methylated amorphous SiO2 (a model of SiOCH), with 2.8 Si-CH3 and 1.4 OH per nm², reaction O-H* + Ta(NtBu)(NMe2)3 → O-Ta(NHtBu)(NMe2)3* (Ta(NtBu)(NMe2)3 = (tert-butylimido)tris(dimethylamido)tantalum) at a full inhibitor layer of (dimethylamino)trimethylsilane (bound by SiMe3(NMe2) + H* → SiC3H9* + C2H7N; 0.7 per nm²), 1.45 nm² cell, gas at 10 Pa; transition-state theory on ωB97M-V//r²SCAN+rVV10 (remark: not checked against measurements; one patch of a glass that a learned potential made; the product can fall back, so it assumes a further step that takes 1 s; the slab may have a lower form; with estimated vibrations); lg(r_net / s⁻¹) per site, competing pathways excluded, T = 150 °C -3.5; lg(r_net / s⁻¹) per site, competing pathways excluded, T = 250 °C -4.2; lg(r_net / s⁻¹) per site, competing pathways excluded, T = 350 °C -6.3